Calculated properties

[LDA (VWN)] LaPdPb2 (P4/mmm) (remark: doubtful: it includes the strain energy of another functional's geometry): energy of mixing ΔE_mix (reference states: LaPb3 and LaPd3, both in space group Pm-3m) = 169.5 meV per atom
[optB88-vdW] LaPd2Pb (P4/mmm) (remark: doubtful: the cell and its end members may not have kept one structure): energy of mixing ΔE_mix (reference states: LaPb3 and LaPd3, both in space group Pm-3m) = 140.5 meV per atom